DFT results

When an O atom (bonded to 4 In; 3.17 Å from the defect) at interstitial H (charge +1; as a hydroxyl; nearest metals Zn at 2.5 Å, In at 2.6 Å, In at 2.6 Å, In at 3.3 Å and Zn at 3.4 Å) in amorphous In-Ga-Zn oxide (In:Ga:Zn = 4:1:1) is calculated with r2SCAN (remark: not checked against measurements; a learned potential made the glass; without the cell's charged background, about 0.2 eV higher per unit of positive charge; with the core hole its sign may differ), the O 1s XPS binding energy shift (initial-state approximation) referenced to the mean of all O sites in the defect-free film is 0.12 eV and the initial-state chemical shift of the O 1s XPS binding energy from the same atom's defect-free value is -0.04 eV.
We ran r2SCAN on an O atom (bonded to 4 Zn; 3.40 Å from the defect) at an O vacancy holding one H (charge -1; as H on metal; the missing O was bonded to 4 Zn; nearest metals Zn at 1.6 Å, Zn at 1.7 Å, Zn at 1.7 Å, Zn at 2.2 Å and Zn at 3.5 Å) in amorphous GaZnO_x (Ga/Zn = 1/5) (remark: not checked against measurements; a learned potential made the glass; metals trap two of the electrons, and in HSE06 such forms are almost never as stable as charge +1; without the cell's charged background, about 0.2 eV higher per unit of positive charge; with the core hole its sign may differ) and found that its O 1s XPS binding energy shift (initial-state approximation) referenced to the mean of all O sites in the defect-free film is -0.20 eV and its initial-state chemical shift of the O 1s XPS binding energy from the same atom's defect-free value is -0.20 eV.
We ran r2SCAN on an O atom (bonded to 1 In, 1 Ga and 1 Zn; 2.81 Å from the defect) at interstitial H (charge +1; as a hydroxyl; nearest metals Ga at 2.4 Å, Ga at 2.6 Å, In at 2.6 Å, Zn at 2.8 Å and In at 3.3 Å) in amorphous indium gallium zinc oxide with an atomic ratio of In:Ga:Zn = 1:4:1 (remark: not checked against measurements; a learned potential made the glass; includes a lasting rearrangement of the glass; without the cell's charged background, about 0.2 eV higher per unit of positive charge; with the core hole its sign may differ) and found that its O 1s XPS binding energy shift (initial-state approximation) referenced to the mean of all O sites in the defect-free film is -0.55 eV and its initial-state chemical shift of the O 1s XPS binding energy from the same atom's defect-free value is -0.02 eV.
When an O atom (bonded to 3 Ga; 3.99 Å from the defect) at interstitial H (charge -1; as H on metal; nearest metals Zn at 1.7 Å, Zn at 1.7 Å, Ga at 2.5 Å, Ga at 3.1 Å and Ga at 3.3 Å) in amorphous GaZnO_x (Ga/Zn = 2/1) is calculated with r2SCAN (remark: not checked against measurements; a learned potential made the glass; usually not the lowest form at this charge; includes a lasting rearrangement of the glass; without the cell's charged background, about 0.2 eV higher per unit of positive charge; with the core hole its sign may differ), the O 1s XPS binding energy shift (initial-state approximation) referenced to the mean of all O sites in the defect-free film is -0.21 eV and the initial-state chemical shift of the O 1s XPS binding energy from the same atom's defect-free value is -0.07 eV.